Relaxed structures from a DFT study of gaseous LaCl2(NEt2); name: dichloro(diethylamido)lanthanum

They can include metastable forms and fragments. An ion may have rearranged or come apart. Learned potentials proposed many of the starting structures.

The neutral form of LaCl2(NEt2) (4 C, 2 Cl, 10 H, 1 La and 1 N atoms, singlet), relaxed in ωB97X-D3(BJ):
18
pbc="F F F"
La -2.229 -0.731 0.582
Cl -2.959 -3.133 -0.209
Cl -3.458 0.576 2.508
C 1.342 1.248 1.54
C 0.098 1.369 0.657
N -0.266 0.153 -0.056
C 0.66 -0.27 -1.087
C 0.078 -1.451 -1.856
H 1.521 2.183 2.095
H 2.242 1.036 0.943
H 1.22 0.432 2.272
H 0.235 2.209 -0.055
H -0.757 1.664 1.301
H 0.864 0.566 -1.787
H 1.64 -0.563 -0.664
H -0.881 -1.182 -2.335
H 0.754 -1.791 -2.655
H -0.105 -2.316 -1.196

The cation of LaCl2(NEt2) (4 C, 2 Cl, 10 H, 1 La and 1 N atoms, charge +1, doublet), relaxed in ωB97X-D3(BJ):
18
pbc="F F F"
La -1.727 -0.837 1.112
Cl -0.782 -1.554 3.363
Cl -3.475 1.009 1.057
C 0.419 1.742 1.457
C 1 1.157 0.177
N 0.233 0.014 -0.233
C 0.578 -0.683 -1.442
C -0.395 -1.837 -1.661
H 0.993 2.616 1.794
H 0.454 1.008 2.281
H -0.619 2.087 1.301
H 2.055 0.842 0.306
H 1.012 1.894 -0.651
H 0.564 0.027 -2.291
H 1.623 -1.042 -1.368
H -1.432 -1.469 -1.787
H -0.165 -2.4 -2.577
H -0.337 -2.575 -0.837

The anion of LaCl2(NEt2) (4 C, 2 Cl, 10 H, 1 La and 1 N atoms, charge -1, doublet), relaxed in ωB97X-D3(BJ):
18
pbc="F F F"
La -2.422 -0.444 0.471
Cl -2.956 -3.025 -0.073
Cl -2.683 0.295 3.049
C 1.144 1.212 1.599
C 0.063 1.397 0.525
N -0.314 0.194 -0.186
C 0.685 -0.301 -1.098
C 0.126 -1.446 -1.939
H 1.36 2.164 2.114
H 2.085 0.843 1.16
H 0.805 0.482 2.352
H 0.386 2.193 -0.184
H -0.836 1.812 1.03
H 1.034 0.512 -1.776
H 1.598 -0.663 -0.574
H -0.746 -1.106 -2.524
H 0.878 -1.836 -2.645
H -0.207 -2.281 -1.301

The neutral form of LaCl(NEt2) (4 C, 1 Cl, 10 H, 1 La and 1 N atoms, doublet), relaxed in ωB97X-D3(BJ):
17
pbc="F F F"
La 2.105 -0.207 0.704
Cl 2.806 -2.578 1.551
C -0.806 -2.187 0.465
C -1.146 -0.814 -0.101
N -0.007 0.076 -0.028
C -0.291 1.403 -0.534
C 0.937 2.311 -0.425
H -1.67 -2.868 0.412
H -0.501 -2.118 1.523
H 0.022 -2.657 -0.093
H -1.489 -0.922 -1.151
H -2.007 -0.389 0.457
H -1.126 1.876 0.022
H -0.61 1.371 -1.596
H 1.264 2.446 0.627
H 1.79 1.935 -1.029
H 0.729 3.321 -0.804

The cation of LaCl(NEt2) (4 C, 1 Cl, 10 H, 1 La and 1 N atoms, charge +1, singlet), relaxed in ωB97X-D3(BJ):
17
pbc="F F F"
La -1.334 -0.245 1.505
Cl 0.364 -0.12 3.396
C 0.108 -2.378 -0.004
C 0.53 -1.163 -0.835
N -0.172 -0.009 -0.311
C 0.179 1.329 -0.737
C -0.545 2.313 0.186
H 0.558 -3.313 -0.362
H -0.99 -2.549 -0.058
H 0.437 -2.286 1.054
H 1.625 -1.033 -0.76
H 0.292 -1.336 -1.9
H -0.114 1.514 -1.787
H 1.269 1.5 -0.667
H -1.649 2.182 0.14
H -0.186 2.233 1.235
H -0.374 3.361 -0.095

The anion of LaCl(NEt2) (4 C, 1 Cl, 10 H, 1 La and 1 N atoms, charge -1, singlet), relaxed in ωB97X-D3(BJ):
17
pbc="F F F"
La 0.872 -2.497 -0.561
Cl 1.978 -3.674 1.562
C 0.127 -0.238 2.235
C -0.326 0.417 0.934
N -0.069 -0.442 -0.193
C -0.605 0.031 -1.448
C 0.047 1.3 -2.013
H -0.401 -1.192 2.4
H -0.063 0.417 3.103
H 1.206 -0.464 2.208
H 0.188 1.399 0.838
H -1.412 0.656 1.005
H -1.705 0.188 -1.385
H -0.485 -0.772 -2.215
H -0.109 2.161 -1.343
H 1.133 1.151 -2.128
H -0.378 1.558 -2.998
